DFT results

formula  space group  method  result  expt.
Ba5Ta2O9I2  P6_3/mmc, hexagonal  HSE  calculated minimum vertical gap between the valence and conduction bands 5.29 eV; calculated fundamental gap including spin–orbit effects 5.29 eV  -
CdPdSn2O7  Cmcm, orthorhombic  HSE  calculated minimum vertical gap between the valence and conduction bands 2.89 eV; calculated fundamental gap including spin–orbit effects 2.63 eV  -
HgZnGa2As2Se2  Pm, monoclinic  r2SCAN+rVV10  calculated minimum vertical gap between the valence and conduction bands 0.69 eV  -
orthorhombic BeSiN2  Pna21  HSE  calculated minimum vertical gap between the valence and conduction bands 6.66 eV; crystal density 3.26 g/cm^3; signed distance to the hull of all other phases (positive above) -140 meV/atom  density 3.24 g/cm³ (298 K, X-ray)
SrBe4SnO7  P6_3mc, hexagonal  HSE  calculated minimum vertical gap between the valence and conduction bands 6.28 eV; calculated fundamental gap including spin–orbit effects 6.28 eV  -
Y2CrO6  P42/nnm  HSE  calculated minimum vertical gap between the valence and conduction bands 3.79 eV  -
ReAlSi  I41/amd  r²SCAN  calculated minimum vertical gap between the valence and conduction bands 1.16 eV  -
Ag4Hg3Sn2Se9  P1, triclinic  r2SCAN+rVV10  calculated minimum vertical gap between the valence and conduction bands 0.52 eV  -
CaAg3Nb11O30  R3  HSE  calculated minimum vertical gap between the valence and conduction bands 3.12 eV; calculated fundamental gap including spin–orbit effects 2.71 eV  -
KSbTe2  R-3m, rhombohedral  HSE  calculated minimum vertical gap between the valence and conduction bands 1.66 eV; calculated fundamental gap including spin–orbit effects 1.03 eV  -
CaNb4O11  P6_322, hexagonal  HSE  calculated minimum vertical gap between the valence and conduction bands 4.32 eV  -
Ca5Ta4O15  P-3c1, trigonal  HSE  calculated minimum vertical gap between the valence and conduction bands 4.94 eV; crystal density 6.38 g/cm^3; signed distance to the hull of all other phases (positive above) 61 meV/atom  -
Ba2MgTe3  Pnma, orthorhombic  HSE  calculated minimum vertical gap between the valence and conduction bands 2.27 eV; calculated fundamental gap including spin–orbit effects 2.01 eV; crystal density 5.01 g/cm^3; signed distance to the hull of all other phases (positive above) 8 meV/atom  -
MgCoTi2O6  R3, rhombohedral  HSE  calculated minimum vertical gap between the valence and conduction bands 4.06 eV; crystal density 4.47 g/cm^3; signed distance to the hull of all other phases (positive above) 5 meV/atom  -
AcInO3  P6_3cm, hexagonal  HSE  calculated minimum vertical gap between the valence and conduction bands 3.41 eV; calculated fundamental gap including spin–orbit effects 3.24 eV  -
InN  Pm-3n  HSE  calculated minimum vertical gap between the valence and conduction bands 0.97 eV  InN (wurtzite, P63mc): band gap 0.7 eV (298 K, approximate)